Simulation summary

According to PBE+D3(BJ), the niobium tungsten molybdenum selenide Nb2WMoSe8 in Imm2 (under biaxial strain of +3% in the (010) plane) has a V/N of 21.4 A^3/atom.

At the GFN1-xTB (tight binding) level, SiGe in P3m1 shows an elastic stiffness c33 of 146.9 GPa, an elastic stiffness c44 of 31.80 GPa, a Voigt-Reuss-Hill Poisson ratio ν_VRH of 0.285, a Vickers hardness predicted by an empirical model of 5.813 GPa, a longitudinal wave velocity of the polycrystalline aggregate of 5.949 km s⁻¹ and a transverse acoustic velocity vT in polycrystalline form of 3.261 km s⁻¹.